First-principles data

HSE06+D3(BJ) run on BaS2O6 (R3) finished: frequency of the lowest Γ-point optical mode (negative values denote imaginary frequencies) = 65.58 cm⁻¹
r2SCAN run on Si4GeSn3 (R3m), +2% biaxial strain in the (0001) plane, other dimensions held finished: frequency of the lowest Γ-point optical mode (negative values denote imaginary frequencies) = 39.69 cm⁻¹
HSE06 run on Ta2PtGa3 (R-3m) finished: frequency of the lowest Γ-point optical mode (negative values denote imaginary frequencies) = 31.02 cm⁻¹
PBEsol run on hexagonal CsMgCl3 finished: frequency of the lowest Γ-point optical mode (negative values denote imaginary frequencies) = 33.40 cm⁻¹, κ_l,avg (300 K) = 1.301 W/mK, κ_L (⊥ c, 300 K) = 0.377 W/mK, lattice thermal conductivity in the c direction at 300 K = 3.150 W/mK, orientation-averaged phonon thermal conductivity at 300 K for isotopically pure material = 1.343 W/mK
PET-OMat-S+D3(BJ) (machine-learned potential) run on CdHgZn4S6 (P3m1) finished: frequency of the lowest Γ-point optical mode (negative values denote imaginary frequencies) = 22.15 cm⁻¹
r²SCAN+D3(BJ) run on In2Se2S (Cm) finished: frequency of the lowest Γ-point optical mode (negative values denote imaginary frequencies) = 33.35 cm⁻¹
PBEsol run on Nb4CuIn (I422) finished: frequency of the lowest Γ-point optical mode (negative values denote imaginary frequencies) = 73.79 cm⁻¹
rVV10 run on InAsS3 (C2/m), on the lattice of InSbS3 finished: frequency of the lowest Γ-point optical mode (negative values denote imaginary frequencies) = -125.9 cm⁻¹